Calculated properties

| Formula | Space group | Case | Theory | Remark | Result |
|---|---|---|---|---|---|
| Sr₂Cu₇AgAs₄ | No. 6 | intermediate pair | r2SCAN+D3(BJ) | - | average DOS within approximately ±0.4 eV of the Fermi level 0.214 states/eV per atom; binding energy Eb of the defect pair (negative for attraction) -0.063 eV |
| WZnAl₂ | No. 119 | - | HSE | - | average DOS within approximately ±0.4 eV of the Fermi level 0.123 states/eV per atom |
| Ca3CoRhO6 | R-3c | - | optPBE-vdW | doubtful: the run may have ended in a false, metastable or unconverged electronic or spin state | average DOS within approximately ±0.4 eV of the Fermi level 0.481 states/eV per atom; electron spin polarization in an energy window around EF -53.16 % |
| NbSi2 | P3112 | - | r²SCAN | - | average DOS within approximately ±0.4 eV of the Fermi level 0.301 states/eV per atom |
| Sr₂Ir₄ZnSn₃ | No. 115 | - | mTASK | - | average DOS within approximately ±0.4 eV of the Fermi level 0.355 states/eV per atom |
| Pt₂Co₃NiCu₆ | No. 8 | - | GGA-PBEsol | - | average DOS within approximately ±0.4 eV of the Fermi level 0.957 states/eV per atom; electron spin polarization in an energy window around EF -53.23 %; maximum atom-resolved spin moment 1.569 Bohr magnetons; formation energy referenced to the Amm2 phases of PtNi₂Cu₃ and PtCo₂Cu₃ 2.748 meV per atom |
| Ni2AuSn4 | R-3m | Ag substituting for Ni, 1 in 8 | r²SCAN | - | average DOS within approximately ±0.4 eV of the Fermi level 0.369 states/eV per atom |
| Re8CrFeSi6 | I-42m | - | TASK | - | average DOS within approximately ±0.4 eV of the Fermi level 0.650 states/eV per atom; electron spin polarization in an energy window around EF -9.52 %; maximum atom-resolved spin moment 2.759 Bohr magnetons |